Computed values

1. CoSi in P213, O migration by the interstitial mechanism: RPBE on rescaled r²SCAN geometries (remark: not checked against measurements) migration barrier for diffusion in three dimensions (without zero-point energy) 0.88 eV, migration barrier for diffusion in three dimensions (with zero-point energy from r2SCAN) 0.85 eV
2. N_O in amorphous In-Ga-Zn-O (In:Ga:Zn = 1:3:2), at an O site originally bonded to Ga at 1.85 Å, In at 2.09 Å, In at 2.09 Å, Fermi level at the conduction band minimum, against ½N2 and ½O2: r2SCAN meta-GGA (remark: a learned potential made the glass; not checked against measurements, and a related check on crystals missed; one site in one model) formation energy (charge +1) 5.20 eV, formation energy (charge -1) 4.23 eV
3. splitting of CHOH* into CH* and OH* on the Al3Ta(110) surface with aluminum as the outermost layer: rev-vdW-DF2 C-O distance in the transition state (breaking bond) 1.82 Å, magnitude of the transition state's imaginary frequency (rigid slab) 295 cm-1, net Bader charge on the adsorbate in the transition state -1.68 e, zero-point correction to the forward barrier -0.04 eV
4. In-Ga-Zn oxide (amorphous, 10:1:1 metal atomic ratio), In atom (bonded to 5 O at 2.06 to 2.36 Å), defect-free, quenched sample 3: r²SCAN with semicore states (remark: such values missed their lab check, which had only other elements; a learned potential made the glass; the sign means little, as η is near 1) quadrupole coupling C_Q of ¹¹⁵In 237 MHz